In2Te2S (I41md)
functional: r2SCAN+rVV10
mean Bader charge on indium atoms: 0.97 e
mean Bader charge on tellurium atoms: -0.53 e
mean Bader charge on sulfur atoms: -0.88 e

Sn4SbTe5 (I4/m)
functional: r2SCAN+rVV10
L* value: 90
a*: 2
b*: 2
CIE 1976 a,b chroma: 3

Zr3V3N (Fd-3m)
functional: r2SCAN
EFG V_zz (Zr): -8.00 ×10²¹ V/m²
electric field gradient asymmetry η at the zirconium nucleus: 0.48
Zr quadrupolar coupling magnitude: 34.1 MHz
highest-frequency Zr NQR line: 9.81 MHz
EFG V_zz (N): 0.41 ×10²¹ V/m²
electric field gradient asymmetry η at the nitrogen nucleus: 0.59

Ca2Rh2InSn3 (Cm)
functional: r2SCAN
Ca 3d PDOS at E_F (states/eV/Ca atom): 0.28
Rh 4d PDOS at E_F (states/eV/Rh atom): 0.42
In 5s PDOS at E_F (states/eV/In atom): 0.051
In 5p PDOS at E_F (states/eV/In atom): 0.33
Sn 5s PDOS at E_F (states/eV/Sn atom): 0.046
Sn 5p PDOS at E_F (states/eV/Sn atom): 0.32

Zr2TiPd4As4 (Pm)
functional: r2SCAN
remark: metallic, and in good metals electrons carry most of the heat
Pugh ratio (K/G): 2.40
longitudinal sound velocity v_L: 5.08 km s⁻¹
transverse speed of sound: 2.63 km s⁻¹
average speed of sound: 2.95 km s⁻¹
Debye temperature: 337 K
minimum lattice thermal conductivity: 0.85 W/(m K)

cesium potassium beryllium bromide (CsKBeBr4) (P21/m)
functional: r2SCAN+rVV10
d_NN(Be–Br): 2.18 Å
d_NN(K–Br): 3.24 Å
d_NN(Cs–Br): 3.58 Å

Sr2MgIn8 intermetallic (P4/mmm)
functional: r2SCAN
real part of the dielectric function at 633 nm: -22
absorptive part ε_2 of the complex permittivity for 633 nm light: 15

Nb6NiIr (Pm-3)
functional: r2SCAN
elastic stiffness constant C11: 403 GPa
elastic stiffness constant C12: 118 GPa
elastic stiffness constant C44: 71.4 GPa

La3Y2Pd2 intermetallic (C2/m)
functional: r2SCAN
net magnetic moment μ: 0.1 μB per atom

rubidium yttrium silver telluride (RbY2AgTe4) (Cmcm)
functional: r2SCAN+rVV10
DOS-weighted average of E − E_VBM over occupied Te 5s states: -10.73 eV
5p-projected electron count per Te site in the occupied bands: 4.8
DOS-weighted average of E − E_VBM over occupied Te 5p states: -2.18 eV

Sc6Ir2In intermetallic (Immm)
functional: r2SCAN
real part of the dielectric function at 633 nm: -2.1
absorptive part ε_2 of the complex permittivity for 633 nm light: 18

cesium lithium rhodium hydride (Cs2LiRhH6) (P-3m1)
functional: r2SCAN
Pugh ratio (K/G): 1.74
longitudinal sound velocity v_L: 2.87 km s⁻¹
transverse speed of sound: 1.64 km s⁻¹
average speed of sound: 1.82 km s⁻¹
Debye temperature: 212 K
minimum lattice thermal conductivity: 0.52 W/(m K)

TlAuH2Cl8 (P-1)
functional: r2SCAN+rVV10
calculated E_gap: 1.9 eV

ilmenite-type lithium metaarsenate
functional: r2SCAN
compression modulus: 105 GPa

Cs3La3US8 (R-3m)
functional: r2SCAN+rVV10
La quadrupolar coupling magnitude: 43.3 MHz
highest-frequency La NQR line: 9.26 MHz

Ta3Mn7FeAl (P3m1)
functional: r2SCAN
remark: metallic, and in good metals electrons carry most of the heat
Pugh ratio (K/G): 1.33
longitudinal sound velocity v_L: 5.09 km s⁻¹
transverse speed of sound: 3.12 km s⁻¹
average speed of sound: 3.44 km s⁻¹
Debye temperature: 430 K
minimum lattice thermal conductivity: 1.1 W/(m K)

Remeika phase Sn13Ru4La3
functional: r2SCAN
5s-projected electron count per Sn site in the occupied bands: 1.4
centre of gravity of the occupied Sn 5s states with respect to the Fermi energy: -7.20 eV
5p-projected electron count per Sn site in the occupied bands: 2.4
centre of gravity of the occupied Sn 5p states with respect to the Fermi energy: -2.88 eV

titanium indium carbide (Ti4InC3) (P63/mmc)
functional: r2SCAN
free-carrier plasma frequency: 2.96 eV
v_F,rms: 4.00 ×10⁵ m/s
product of resistivity and mean free path: 23.0 ×10⁻¹⁶ Ω m²
lowest free-carrier plasma energy: 1.75 eV
ħω_p (max): 3.41 eV
resistivity–mean free path product along the best axis: 17.7 ×10⁻¹⁶ Ω m²

Tb4N2Se3 (C2/m)
functional: r2SCAN
compression modulus: 74 GPa

lithium iron tin oxide (Li2FeSnO4) (C2/c)
functional: r2SCAN+U
calculated E_gap: 1.7 eV

gadolinium platinum silicide (Gd4PtSi3) (Pm)
functional: r2SCAN
size of the spin moment per gadolinium atom with spin-orbit interaction included: 7.15 Bohr magnetons
net spin magnetic moment including spin–orbit interaction: 30.01 μB per formula unit

cesium potassium thallium bromide (Cs3K2TlBr6) (C2/m)
functional: r2SCAN+rVV10
d_NN(K–Br): 3.30 Å
d_NN(Tl–Br): 3.34 Å
d_NN(Cs–Br): 3.56 Å

C2H6MnO6P2 (P-1)
functional: r2SCAN+rVV10
width of the fully spin-polarized energy window below the VBM: 2.42 eV
spin splitting between the conduction band edges: 0.10 eV

barium cerium neptunium oxide (Ba2CeNpO6) (Fm-3m)
functional: r2SCAN+U
local magnetic moment on Np: 2.56 Bohr magnetons